With r2SCAN, we obtain for BInIr3 (space group Pm-3m, No. 221) a distance between the nearest iridium and boron atoms of 2.07 Å and a distance between the nearest iridium and indium atoms of 2.93 Å.

Calculations on CoMgMn3O8 (space group C2/m, No. 12) with r²SCAN+U yield a distance between the nearest manganese and oxygen atoms of 1.89 Å, a distance between the nearest cobalt and oxygen atoms of 1.92 Å and a distance between the nearest magnesium and oxygen atoms of 2.08 Å.

With r2SCAN, we obtain for Fe4Ni15Zn (space group P4/mmm, No. 123) a distance between the nearest iron and nickel atoms of 2.45 Å, a first-neighbor distance r(Ni–Ni) of 2.47 Å and a distance between the nearest nickel and zinc atoms of 2.49 Å.

With r²SCAN+rVV10, we obtain for Cs2Ag2SeS (space group P21/m) a distance between the nearest silver and sulfur atoms of 2.36 Å, a distance between the nearest silver and selenium atoms of 2.47 Å and a distance between the nearest cesium and sulfur atoms of 3.46 Å.

Calculations on YMn3Al9 (space group C2/m) with r2SCAN yield a distance between the nearest manganese and aluminum atoms of 2.55 Å and a distance between the nearest yttrium and aluminum atoms of 3.11 Å.

With r2SCAN, we obtain for Ga9O2S13Tl3 (space group P-6, No. 174) a distance between the nearest gallium and oxygen atoms of 1.89 Å, a distance between the nearest gallium and sulfur atoms of 2.23 Å and a distance between the nearest thallium and sulfur atoms of 3.36 Å.

Calculations on Li3Y2US6 (space group C2/m) with r2SCAN yield a distance between the nearest lithium and sulfur atoms of 2.67 Å, a distance between the nearest yttrium and sulfur atoms of 2.74 Å and a distance between the nearest uranium and sulfur atoms of 2.80 Å.

Calculations on Cl8Ge2SnZn (space group P-1, No. 2) with r²SCAN+rVV10 yield a distance between the nearest germanium and chlorine atoms of 2.34 Å, a distance between the nearest zinc and chlorine atoms of 2.34 Å and a distance between the nearest tin and chlorine atoms of 2.80 Å.

With r2SCAN, we obtain for Pd8Sc2Te (space group P4/mmm, No. 123) a distance between the nearest palladium and tellurium atoms of 2.68 Å, a distance between the nearest scandium and palladium atoms of 2.78 Å and a first-neighbor distance r(Pd–Pd) of 2.80 Å.

With r2SCAN, we obtain for AgPt6Ta (space group P4/mmm, No. 123) a first-neighbor distance r(Pt–Pt) of 2.75 Å, a distance between the nearest tantalum and platinum atoms of 2.75 Å and a distance between the nearest platinum and silver atoms of 2.82 Å.

With r2SCAN, we obtain for In5MgRh6 (space group Cmmm, No. 65) a distance between the nearest rhodium and indium atoms of 2.73 Å and a distance between the nearest magnesium and rhodium atoms of 2.76 Å.

With r2SCAN, we obtain for Ti2Ta3Nb (space group P21/m) a distance between the nearest titanium and niobium atoms of 2.80 Å, a distance between the nearest titanium and tantalum atoms of 2.81 Å and a first-neighbor distance r(Ta–Ta) of 2.82 Å.

With r2SCAN, we obtain for AuInNi2 (space group I-4m2, No. 119) a distance between the nearest nickel and gold atoms of 2.71 Å and a distance between the nearest nickel and indium atoms of 2.71 Å.

Calculations on Ag2Br6Mn (space group Pnnm, No. 58) with r²SCAN+U+rVV10 yield a distance between the nearest manganese and bromine atoms of 2.64 Å and a distance between the nearest silver and bromine atoms of 2.71 Å.

With r²SCAN+rVV10, we obtain for La2S6ScTl3 (space group C2/m, No. 12) a distance between the nearest scandium and sulfur atoms of 2.63 Å, a distance between the nearest lanthanum and sulfur atoms of 2.87 Å and a distance between the nearest thallium and sulfur atoms of 3.16 Å.

Calculations on Ca3Pd6Sn5 (space group Pmmn, No. 59) with r2SCAN yield a distance between the nearest palladium and tin atoms of 2.63 Å, a first-neighbor distance r(Pd–Pd) of 2.85 Å and a distance between the nearest calcium and palladium atoms of 3.07 Å.

Calculations on Mg3Ga (space group Pm-3m) with r2SCAN yield a distance between the nearest magnesium and gallium atoms of 3.05 Å and a first-neighbor distance r(Mg–Mg) of 3.05 Å.

With r²SCAN+rVV10, we obtain for Ca3Pd4Bi8 (space group Pbam) a distance between the nearest palladium and bismuth atoms of 2.80 Å and a distance between the nearest calcium and palladium atoms of 3.10 Å.

Calculations on C15H18BrNO4S (space group P21) with r²SCAN+rVV10 yield a distance between the nearest hydrogen and oxygen atoms of 1.01 Å, a distance between the nearest carbon and hydrogen atoms of 1.08 Å, a distance between the nearest carbon and oxygen atoms of 1.22 Å, a distance between the nearest carbon and nitrogen atoms of 1.35 Å, a first-neighbor distance r(C–C) of 1.39 Å and a distance between the nearest carbon and sulfur atoms of 1.81 Å.

Calculations on AuBaSrZn (space group F-43m, No. 216) with r2SCAN yield a distance between the nearest barium and gold atoms of 3.41 Å, a distance between the nearest barium and zinc atoms of 3.41 Å and a distance between the nearest strontium and gold atoms of 3.41 Å.

Calculations on CrFeNi2 (space group I4/mmm, No. 139) with r2SCAN yield a distance between the nearest chromium and nickel atoms of 2.52 Å and a distance between the nearest iron and nickel atoms of 2.52 Å.

With r2SCAN, we obtain for NiRh2B2 (space group C2/c) a first-neighbor distance r(B–B) of 1.84 Å, a distance between the nearest nickel and boron atoms of 2.01 Å and a distance between the nearest rhodium and boron atoms of 2.14 Å.

Calculations on Co6Fe5Zn (space group Immm, No. 71) with r2SCAN yield a distance between the nearest iron and cobalt atoms of 2.42 Å and a distance between the nearest cobalt and zinc atoms of 2.48 Å.

With r2SCAN, we obtain for O7Pb2Rb2Si2 (space group P-3m1, No. 164) a distance between the nearest silicon and oxygen atoms of 1.63 Å, a distance between the nearest lead and oxygen atoms of 2.20 Å and a distance between the nearest rubidium and oxygen atoms of 3.03 Å.

With r2SCAN, we obtain for Ti4PSe5 (space group C2/m) a distance between the nearest titanium and phosphorus atoms of 2.42 Å and a distance between the nearest titanium and selenium atoms of 2.53 Å.

Calculations on Al3SnV12 (space group Pmmm, No. 47) with r2SCAN yield a first-neighbor distance r(V–V) of 2.33 Å, a distance between the nearest vanadium and aluminum atoms of 2.65 Å and a distance between the nearest vanadium and tin atoms of 2.74 Å.

With r²SCAN+rVV10, we obtain for C12H18F4O6 (space group P2_12_12, No. 18) a distance between the nearest hydrogen and oxygen atoms of 0.98 Å, a distance between the nearest carbon and hydrogen atoms of 1.09 Å, a distance between the nearest carbon and oxygen atoms of 1.21 Å and a distance between the nearest carbon and fluorine atoms of 1.36 Å.

With r2SCAN, we obtain for CrPt4Rh (space group Fddd, No. 70) a distance between the nearest chromium and platinum atoms of 2.73 Å, a first-neighbor distance r(Pt–Pt) of 2.73 Å and a distance between the nearest rhodium and platinum atoms of 2.73 Å.

Calculations on CoNPSr2 (space group P2_1/m, No. 11) with r2SCAN yield a distance between the nearest cobalt and nitrogen atoms of 1.76 Å, a distance between the nearest cobalt and phosphorus atoms of 2.28 Å and a distance between the nearest strontium and nitrogen atoms of 2.55 Å.

With r2SCAN, we obtain for CdO2Rb2 (space group Pbcn, No. 60) a distance between the nearest cadmium and oxygen atoms of 2.19 Å and a distance between the nearest rubidium and oxygen atoms of 2.78 Å.

With r2SCAN, we obtain for Ba2Ca3Pd4 (space group P2_1/c, No. 14) a first-neighbor distance r(Pd–Pd) of 2.78 Å, a distance between the nearest calcium and palladium atoms of 3.02 Å and a distance between the nearest barium and palladium atoms of 3.30 Å.

With r²SCAN+rVV10, we obtain for O13Re2Sb4 (space group P-1, No. 2) a distance between the nearest rhenium and oxygen atoms of 1.71 Å and a distance between the nearest antimony and oxygen atoms of 1.95 Å.